Simulation summary

With HSE06, we obtain for the Si_C defect in cubic diamond (C) a nearest-neighbour distance dNN of Si (neighbour: C), charge 0 of 1.73 angstrom and a silicon displacement from the lattice site in the 0 charge state of 0.00 angstrom.